GaAlSb2 (P-4m2), Br on Sb's site, an ordered alloy by DD-RSH-CAM -> nearest-neighbour Br–Al distance, charge state 0 2.49 Å, off-center displacement of Br (charge state 0) 1.08 Å